Simulation summary

cadmium metagermanate perovskite in Pnma, Bi-for-Ge substitution, 1 in 8; PBEsol; substitution energy 3.08 eV
orthorhombic La2SnSe5 in Pbam; LDA (remark: doubtful: it includes the strain energy of another functional's geometry); formation energy -1.42 eV per atom
Hf6CuTe2, (10-10) film, about 13 Å thick (on the ordered crystal's own axes), with Ti for the outermost Hf; HISS; largest spin moment on one atom 1.516 μB
rutile ruthenium(IV) oxide(100), 8.9 Å film; PBEsol; density of states within about 0.2 eV of the Fermi level 0.549 states/eV per atom
orthorhombic RbBeF3(001) in P212121, 12.5 Å film; SCAN+rVV10 (remark: doubtful: it includes the strain energy of another functional's geometry); surface energy 0.20 J/m²
monoclinic ordered SnS1.5Se0.5 in Cm, 2D slab, 1 layer; LDA (remark: doubtful); electron effective mass 0.35 electron masses
trigonal Cs3Cl2Br(10-10) in P-3m1, 8.6 Å film; PBEsol; ionization energy 5.17 eV
monoclinic Au4In in C2/m, neutral Au vacancy, 30-atom cell; r2SCAN; density of states within about 0.4 eV of the Fermi level 0.292 states/eV per atom
monoclinic Sn2SiSe3S in Cm; PET-OMAD-S (machine-learned potential); formation energy -0.41 eV per atom
α-NiMoO4 in C2/m, Na substituting for Mo (site 2 of 2), 1 in 4; r2SCAN+rVV10; net spin moment of the cell 7 μB; largest spin moment on one atom 1.651 μB
orthorhombic Sr5InGe2 in Fmmm, neutral Sr vacancy (14-fold site), 32-atom cell; rev-vdW-DF2; density of states within about 0.4 eV of the Fermi level 0.829 states/eV per atom
tetragonal Mg2Rh2Zn in P4/mbm, neutral Zn vacancy, 40-atom cell, from the pure elements; HSE06 (remark: doubtful: it includes the strain energy of another functional's geometry); formation energy 3.12 eV
tetragonal BaRuIrGe2(100) in I-4m2, 12.8 Å film; r2SCAN; mean distance to the nearest neighbour 2.588 Å; distance between the film's outermost nuclei 11.22 Å; shortest distance between two atoms 2.327 Å
chalcopyrite copper gallium diselenide, Fe-for-Ga substitution, 1 in 8; PBEsol+SOC (remark: doubtful: the moment doesn't fit the electron count, so bands are partly filled on this k-mesh); net spin moment of the cell 4.502 μB; largest spin moment on one atom 3.285 μB; largest orbital moment on one atom, in size 0.099 μB
RaCd2P2 in P-3m1; HSE06; computed widest gap near the Fermi level 1.218 eV; computed gap between filled and empty levels 1.218 eV
AgAl5 in P4/mmm; r2SCAN; density of states within about 0.4 eV of the Fermi level 0.349 states/eV per atom
orthorhombic Ag2AsS3(010) in Imm2, 22.8 Å film; PET-OMAD-S (machine-learned potential); surface energy 0.20 J/m²
Pb5SnS3Se3 in P3m1; r2SCAN; lattice constant a 4.277 Å; lattice constant c 20.99 Å
orthorhombic cobalt sulfarsenide (CoAsS) in Pmn21, (010) face, 13.6 Å film; r2SCAN+SOC (remark: doubtful: it includes the strain energy of another functional's geometry); surface energy 1.87 J/m²
Cd2STe in R3m, (11-20) surface, 8.7 Å film; HSE06; ionization energy 6.06 eV
monoclinic Na3Tl2Br5(100) in C2/m, 12.6 Å film; HSE06; mean distance to the nearest neighbour 2.921 Å; distance between the film's outermost nuclei 11.00 Å; shortest distance between two atoms 2.703 Å
tetragonal Mn5FeNi4 in P4/m, neutral Fe antisite on the Mn site (8-fold site), 30-atom cell; r2SCAN (remark: doubtful: the cells may differ in a second way, such as a distortion that only some of them made, so their differences needn't come from the stated change); density of states within about 0.4 eV of the Fermi level 0.484 states/eV per atom; spin polarisation near the Fermi level -34.07 %
cubic HfTiMoNi(110) in F-43m, 8.8 Å film; r2SCAN; density of states within about 0.2 eV of the Fermi level 0.792 states/eV per atom
monoclinic Au8In3 in C2/m, Cd-for-In substitution (next to 11 Au and 1 In), 1 in 9; r2SCAN; substitution energy -0.10 eV
rhombohedral MnPt2Sn4 in R-3m; PBEsol; transverse speed of sound in a polycrystal 1.958 km/s; elastic Debye temperature 237.1 K
tetragonal Mg2Rh5AlB2 in P4/mbm; r2SCAN; lattice constant a 9.324 Å; lattice constant c 2.907 Å
tetragonal ScTiCo2(110) in P4/mmm, 4.2 Å film; rMS-RPBEl (remark: doubtful); magnetic moment 0.09 μB per atom
LiAg3Bi4Zr2O8Se4 in C222; PBEsol; volume 16.0 Å³ per atom
orthorhombic Zr2ZnAl(010) in Amm2, 5.0 Å film; PBEsol; density of states within about 0.2 eV of the Fermi level 1.231 states/eV per atom
tetragonal Zr2Ag3(110) in I4/mmm, 4.7 Å film; PBEsol; computed band gap 0.00 eV
tetragonal Mg2ScZn(100) in I4/mmm, 6.8 Å film; HSE06; computed band gap 0.00 eV
Ba2PbB6O12 in R-3, Rb substituting for Ba, 1 in 4; PBEsol; substitution energy 4.09 eV